First-principles data

HSE06 run on wurtzite ZnO, Zn_{i}-N_{O} pair, charge +2, spin 1/2, about C1 symmetry, nucleus: Zn with 3 O at 1.91 to 2.00 Å and 1 N at 2.20 Å, 2.2 Å from the atom with the most spin (remark: the isotropic part lacks core polarization) finished: isotropic part of the zinc-67 hyperfine coupling = -21.1 MHz, axial hyperfine parameter b(⁶⁷Zn) (where A∥ = a + 2b) = 4.68 MHz
DD-PBE0 on HSE06 geometries run on InGaZnO4 in P2/m, Zn on Ga's site next to Zn on Ga's site, Ga and Zn ordered in rows, charge +1, spin 3/2, about Cs symmetry, nucleus: Zn with 5 O at 1.96 to 2.07 Å, part of the defect, 2.0 Å from the atom with the most spin (remark: the isotropic part lacks core polarization) finished: isotropic part of the zinc-67 hyperfine coupling = -12.8 MHz, axial hyperfine parameter b(⁶⁷Zn) (where A∥ = a + 2b) = 0.26 MHz